First-principles data

With GGA-PBEsol, we obtain for Sr2Zn3NiSi4N2 in C222 a volume of 16.0 Å³/atom.
Calculations on Ba2HfZrO6 in P4/mmm (-2.4% biaxial strain in the (001) plane, other dimensions held) with HSE yield a calculated minimum vertical band gap of 4.970 eV.
With r2SCAN+SOC, we obtain for In4Al2PSb5 in P3m1 (+3% biaxial strain in the (0001) plane, other dimensions held) (remark: doubtful: the gap is so narrow that the bands may be crossed or inverted) a calculated minimum vertical band gap of 0.039 eV.
Calculations on CuGeAsTe in R3m with GGA-PBEsol yield a lowest optical phonon frequency at Γ (imaginary shown as negative) of 45.36 cm^-1.